Computed values

1. trigonal gallium aluminum arsenide GaAl5As6 [No. 156], Si-for-Ga substitution, 1/4 substitution: PET-OMat-S (machine-learned potential) substitutional energy 1.03 eV
2. monoclinic BiSb3Se2Te4 [No. 8], 2D sheet, 1-layer: PBE+D3(BJ) (remark: doubtful) hole effective mass (harmonic mean over directions) 0.235 m0
3. orthorhombic BAlIn2Sb2As2 [No. 38]: DFT (r2SCAN) density of electronic states g(E) within roughly 0.4 eV on either side of the Fermi level 0.073 states/eV per atom, ΔH_mix relative to BAl3Sb2As2 (Amm2) and BIn3Sb2As2 (Amm2) -1.445 meV per atom
4. WSTe [R3m], sheet, 1 layer: PET-MAD-S 1.6+D3(BJ) (machine-learned potential) cleavage energy Ecl 0.48 J m⁻²
5. monoclinic ordered BiSbSe1.5Te1.5 [No. 8], (010) surface plane, d_slab = 8.4 Å: DFT (PBE) electron affinity χ 4.03 eV
6. BaCuRuAs2 [I-4m2], La substituting for Ba, 1 in 5: rSCAN (remark: doubtful: the average over energy may be far from the value at the Fermi level itself, and can even change the other way) density of electronic states g(E) within roughly 0.4 eV on either side of the Fermi level 0.741 states/eV per atom
7. orthorhombic strontium palladium oxide Sr2PdO3 [No. 71], Fe-for-Pd substitution, 1/5 substitution: DFT (PBEsol) a-axis length 3.512 Å, lattice constant b 3.958 Å, unit cell dimension c 12.70 Å, average distance from the impurity site to the 4 nearest atoms 1.859 Å, volumetric strain based on volume per atom -0.497 %
8. orthorhombic ordered Zr0.75Ti0.25O2 [No. 42]: DFT (r2SCAN) a-axis length 7.135 Å, lattice constant b 7.136 Å, unit cell dimension c 10.46 Å
9. rhombohedral rubidium lanthanum sulfide RbLaS2 [No. 166], neutral La on the Rb site, biaxial ε∥ = -2% on (0001), 28 atoms/cell: DFT (PBEsol) largest local magnetic moment (spin contribution) 0.010 Bohr magnetons
10. rhombohedral ordered AlP0.6As0.4 [No. 160], Ti-for-Al substitution (site 1 of 5), 1/15 substitution: DFT (r2SCAN) a-axis length 3.931 Å, unit cell dimension c 48.34 Å, average distance from the impurity site to the 4 nearest atoms 2.471 Å, volumetric strain based on volume per atom 0.734 %
11. hexagonal barium niobium oxide BaNbO3 [No. 194], La-for-Ba substitution (site 1 of 2), 1/6 substitution: DFT-LDA density of electronic states g(E) within roughly 0.4 eV on either side of the Fermi level 0.230 states/eV per atom
12. InScO3 [C2/m], (100) surface, 11.5 Å film: DFT-LDA (remark: doubtful: it includes the strain energy of another functional's geometry) surface energy per unit area 1.22 J m⁻²